Simulation summary

According to r²SCAN+rVV10, the band of the antisymmetric N-C stretch of CH2 bonded to C and N (mixed with the rock of CH3 bonded to C; 3 modes per cell) at the reacting site after the step O-H* + Hf(NEt2)4 → O-Hf(NEt2)3* + HNEt2 on OH-terminated α-cristobalite SiO₂(101) with 4.9 single Si-OH groups per nm² (simulation cell of 1.6 nm²) (remark: not checked against measurements; the product may have lower forms) has an IR band intensity per simulation cell (electric field along the surface normal) of 42 km/mol.